Simulation summary

[r2SCAN] Cu2TeSe6 (space group P-31m): elastic constant C44 = 20.10 GPa, Poisson's ratio (Hill average) = 0.359, longitudinal speed of sound in a polycrystal = 3.998 km/s, transverse speed of sound in a polycrystal = 1.873 km/s, elastic Debye temperature = 228.3 K
[HSE06] MgZrFeGe2 (space group C2/m, No. 12): density of states within about 0.2 eV of the Fermi level = 0.400 states/eV per atom
[PBEsol] Ni7AuSn8 (space group P-3m1, No. 164) (remark: without LO-TO splitting): top optical phonon = 269 cm-1
[SevenNet-0 (machine-learned potential)] Ir2NiSn (space group P4/mmm, No. 123): volume = 15.2 Å³/atom
[MACE-MPA-0 (machine-learned potential)] Sn2CoNi9 (space group P4/mmm, No. 123): lowest optical phonon at the zone centre (negative if imaginary) = 89.17 cm⁻¹
[HSE06] Cm3CdO4 (space group R-3m, No. 166): net moment = 0.00 μB/atom
[GAM] InBiTa2O8 (space group I-4, No. 82): energy of formation = -1.93 eV/atom
[r2SCAN] SrOsF6 (space group R-3, No. 148): net moment = 0.25 μB/atom
[PBEsol] MgHfO3 (space group P4mm) (remark: doubtful: the cell is unstable against strain in DFT): elastic constant C11 = 238.7 GPa, elastic constant C12 = 28.48 GPa, elastic constant C13 = 103.3 GPa, elastic constant C33 = 146.7 GPa, elastic constant C44 = -71.28 GPa
[r2SCAN] La3Au3Bi2AsH3 (space group R3, No. 146): elastic constant C13 = 43.65 GPa, elastic constant C33 = 94.21 GPa, elastic constant C44 = 40.99 GPa, Poisson's ratio (Hill average) = 0.283, longitudinal speed of sound in a polycrystal = 3.468 km/s, transverse speed of sound in a polycrystal = 1.909 km/s
[HSE06] Ti2Ni4ZnAl (space group P-3m1, No. 164), -3.6% uniaxial strain along [1-100]: density of states within about 0.2 eV of the Fermi level = 0.575 states/eV per atom, energy relative to the unstrained cell = 7.922 meV/atom, uniaxial stress, positive in tension = -6.025 GPa
[G0W0+BSE] C2H8ClNOGe (space group P-1): binding energy of the lowest direct exciton = 1.601 eV, energy of the lowest bright exciton = 5.368 eV, refractive index at 589 nm with excitons = 1.642
[PET-OMat-S (machine-learned potential)] Sc3Ag3MnSe8 (space group R-3m) (remark: without LO-TO splitting): top optical phonon = 260 cm-1
[SevenNet-l3i5 (machine-learned potential)] Pb3P2Se6 (space group P-3, No. 147), -2% uniaxial strain along [1-100]: energy relative to the unstrained cell = 0.785 meV/atom, uniaxial stress, positive in tension = -0.420 GPa
[PBEsol] Sr4CaO5 (space group I4/m) (remark: doubtful): mean electron mass = 0.51 m_e
[MACE-MPA-0 (machine-learned potential)] IrAuF6 (space group R-3, No. 148): elastic constant C11 = 19.92 GPa, elastic constant C12 = 16.17 GPa, elastic constant C13 = 14.16 GPa, elastic constant C33 = 28.29 GPa, elastic constant C44 = -6.97 GPa
[HSE06] BaCu2SiTe4 (space group I222, No. 23): calculated smallest direct gap = 0.764 eV, median energy of the optical transitions = 4.976 eV
[r2SCAN] HgInGa4Se8 (space group P-42m, No. 111): volume = 26.7 Å³/atom
[r2SCAN-L] cobalt monoboride (CoB) (space group I4_1/amd, No. 141): density of states within about 0.2 eV of the Fermi level = 0.682 states/eV per atom
[GAM] TaNb3Pd2Si4 (space group Cm, No. 8) (remark: doubtful: it includes the strain energy of another functional's geometry): energy of formation = -0.97 eV/atom
[r2SCAN] InGa3SbAs3 (space group P1, No. 1): calculated smallest direct gap = 0.252 eV
[r2SCAN+D3(BJ)] ZrS2I2 (space group P-1, No. 2), +0.5% biaxial strain in the (001) plane: volume = 31.2 Å³/atom
[CAM-B3LYP] Mo15Sn2Se19 (space group R-3c, No. 167), -3% biaxial strain in the (0001) plane: volume = 22.5 Å³/atom
[LDA] As4S3Te3, freestanding sheet, -3% biaxial strain in its plane (remark: doubtful): ionization energy = 5.53 eV